1. AlPS2Se2 [C2]: N12 (remark: doubtful: it includes the strain energy of another functional's geometry) enthalpy of formation -0.41 eV/atom
2. Ga3PSb2 [P3m1], under 2 GPa: mBEEF electronic DOS in a window of about ±0.2 eV centered on the Fermi energy 0.026 states/eV per atom
3. Al4GaSb5 [Imm2]: r²SCAN atomic volume 29.3 Å³/atom
4. SrYZn4 [Immm]: MACE-MPA-0 (machine-learned potential) atomic volume 22.7 Å³/atom
5. Fe2Si [P-3m1]: SevenNet-l3i5 (machine-learned potential) atomic volume 10.8 Å³/atom
6. NiRhHf2 [P4/mmm]: optB86b-vdW enthalpy of formation -0.64 eV/atom
7. CaAuAl [P-62m], on the lattice of CaCuAl: HSE calculated band-gap energy 0.00 eV
8. K3Rb3OTe2 [Fmm2]: DD-RSH-CAM calculated direct gap Eg,dir 2.938 eV
9. LiTeO3F [C2/m]: GGA-PBEsol calculated band-gap energy 2.43 eV
10. BaKAs [F-43m]: GGA-PBEsol (remark: doubtful) ⟨ε∞⟩ 6.324, directionally averaged long-wavelength refractive index 2.515
11. beta1-AlCu3 [Fm-3m]: BLYP atomic volume 13.1 Å³/atom
12. Cu2RhHf3 [P4/mmm]: r2SCAN+SOC electronic DOS in a window of about ±0.2 eV centered on the Fermi energy 1.004 states/eV per atom
13. AlZnIr2 [P4/mmm]: HSE03 elastic constant C13 164.0 GPa, elastic constant C33 364.0 GPa, elastic constant C44 138.0 GPa, ν_VRH 0.275, polycrystalline longitudinal sound velocity 5.238 km s⁻¹, shear sound speed (polycrystalline) 2.919 km s⁻¹
14. Al2InNP2 [Imm2], under 2 GPa: GGA-PBEsol atomic volume 17.8 Å³/atom
15. Ti2Ru3P2 [R3m]: HSE enthalpy of formation -0.96 eV/atom
16. PtS [P42/m], -0.75% biaxial strain in the (001) plane: GFN1-xTB (tight binding) strain energy Es 0.871 meV per atom, ⟨σ∥⟩ (tension positive) -1.047 GPa
17. Tl2BaS4 [Cccm]: HSE calculated band-gap energy 2.48 eV
18. V2MgO2F8 [C2/m]: DD-r2SCANH calculated band-gap energy 8.63 eV
19. Al2GaInSb4 [P-42m]: GGA-PBEsol atomic volume 30.3 Å³/atom
20. NiPdMg2 [P4/mmm]: HISS (remark: without LO-TO splitting) highest phonon wavenumber at q = 0 (without LO–TO splitting) 322 cm⁻¹
21. KAsO3 [R-3]: GGA-PBEsol (remark: doubtful) mh* (harmonic average over directions) 3.646 m_0
22. half-Heusler PtTiGe [F-43m], +1.5% [110] uniaxial strain: r²SCAN strain energy Es 2.303 meV per atom, uniaxial stress σ (positive in tension) 2.834 GPa
23. L11 CuNi [R-3m]: r²SCAN lattice parameter along the a axis 2.481 Å, lattice parameter c 12.25 Å, mass per unit volume 9.328 g/cc, mean nearest-neighbour distance 2.481 Å
24. Ga3Ni2Pt [P4/mmm]: r²SCAN electronic DOS in a window of about ±0.2 eV centered on the Fermi energy 0.415 states/eV per atom
25. Al3CuPdNiZr3 [P-6]: WC electronic DOS in a window of about ±0.2 eV centered on the Fermi energy 0.620 states/eV per atom
26. ZnCa3RbPAs2 [Pmm2]: GGA-PBEsol atomic volume 29.8 Å³/atom
27. CO2 [Cc]: r²SCAN calculated direct gap Eg,dir 8.278 eV
28. RbCs2AsF6 [Fm-3m]: r²SCAN min. optical phonon freq. at Γ (imag. as negative) -74.47 cm⁻¹
29. CdCu2SiSSe3 [Cm], +0.8% [100] uniaxial strain: GGA-PBEsol min. optical phonon freq. at Γ (imag. as negative) 46.31 cm⁻¹
30. Al6BAs7 [R3m]: PET-MAD-S 1.6 (machine-learned potential) G_Hill 42.80 GPa, VRH Young's modulus 107.4 GPa, elastic constant C11 132.6 GPa, elastic constant C12 43.61 GPa, elastic constant C13 36.65 GPa, elastic constant C33 158.7 GPa
31. Hf5Ti2C7 [R3m]: HSE enthalpy of formation -0.40 eV/atom
32. Ba5P4 [Cmce], ε_biax = +1.5% in the (001) plane: DD-r2SCANH calculated direct gap Eg,dir 2.010 eV